Calculated properties

MACE-MPA-0 (machine-learned potential) gives In4ZnMgO8 in #216 a lowest optical phonon at the zone centre (negative if imaginary) of 74.51 cm⁻¹.
PBEsol predicts that CsCl-type PdAl (+1.6% uniaxial deformation along [110]) has a lowest optical phonon at the zone centre (negative if imaginary) of 225.9 cm⁻¹.
PBEsol gives alpha-Cs3Sb2Cl9 in #150 a lowest optical phonon at the zone centre (negative if imaginary) of 24.26 cm⁻¹, a mean electronic relative permittivity of 3.769, a long-wavelength refractive index (mean over directions) of 1.942 and a birefringence (extraordinary less ordinary index) of -0.022.
PBEsol predicts that AlInSc2N4 in #119 has a lowest optical phonon at the zone centre (negative if imaginary) of -115.0 cm⁻¹, a mean electronic relative permittivity of 8.596 and a long-wavelength refractive index (mean over directions) of 2.932.